Calculated properties

- NaGaCr2O8 (C2/m): DFT-r2SCAN C44 37.3 GPa, C55 20.8 GPa, C66 35.5 GPa, C15 -13.4 GPa, C25 -4.0 GPa, C35 -1.7 GPa
- ScMoO2 (C2/c): r2SCAN+U magnetic moment per atom 0.00 μB per atom
- CoMnFeO4 (P4122): r2SCAN+U mean Bader atomic volume of cobalt 11.2 Å^3, mean Bader atomic volume of manganese 7.8 Å^3, mean Bader atomic volume of iron 7.5 Å^3, mean Bader atomic volume of oxygen 12.3 Å^3
- Ni2PdS4 (Fd-3m): DFT-r2SCAN B0 118 GPa
- NH4Zn(HPO4)(H2PO4) (P21/c): r2SCAN+rVV10 dE_g/dP 99.1 meV/GPa, computed ∂Eg/∂(ln V) -2.80 eV, computed rate of change of the minimum vertical gap with the natural logarithm of volume -2.80 eV, bulk modulus B 28.3 GPa
- Zn2Mn3O8 (P63mc): r2SCAN+U shortest Mn–O distance 1.86 Å, shortest Zn–O distance 1.91 Å
- La3Y3MgS8 (R-3m): DFT-r2SCAN B0 80 GPa
- Pr3CBr5 (P-1): r2SCAN+rVV10 mean Bader atomic volume of praseodymium 21.5 Å^3, mean Bader atomic volume of carbon 15.6 Å^3, mean Bader atomic volume of bromine 38.9 Å^3